Simulation summary

CsRb2AuO2 (Pnnm) by HSE06 => calculated minimum direct band gap 2.82 eV
Be1 Ca1 H1 P1 (P4/nmm) by HSE06 => calculated minimum direct band gap 1.83 eV, D$_{calc}$ 2.40 g/cc, energy relative to the most stable decomposition products 66 meV per atom
platinum tin selenide (Pt$_7$Sn$_3$Se$_{12}$) (P3m1) by HSE06 => calculated minimum direct band gap 1.30 eV, D$_{calc}$ 8.18 g/cc, energy relative to the most stable decomposition products 33 meV per atom
Br1 F1 Sn1 (Pnma) by HSE06 => calculated minimum direct band gap 3.76 eV
silver tantalum telluride (Ag$_3$TaTe$_4$) (P$\bar{4}$3m) by HSE06 => calculated minimum direct band gap 2.32 eV
Al2 Ba1 Se6 Te1 (P1) by PBE => calculated minimum direct band gap 1.31 eV
lithium copper selenide (LiCuSe) (P4/nmm) by HSE06 => calculated minimum direct band gap 1.76 eV, D$_{calc}$ 5.18 g/cc, energy relative to the most stable decomposition products -19 meV per atom
Cs2 F4 O1 Ti1 (P4/nmm) by HSE06 => calculated minimum direct band gap 6.06 eV
lithium silver bromide (LiAgBr$_2$) (P4/mmm) by HSE06 => calculated minimum direct band gap 4.17 eV
potassium fluoride (KF$_5$) (Fmm2) by vdW-DF3-opt2 => calculated minimum direct band gap 1.59 eV
LiLuO2 (I41/amd) by HSE06 => calculated minimum direct band gap 5.90 eV
GaAlSe2 (R3m) by HSE06 => calculated minimum direct band gap 2.38 eV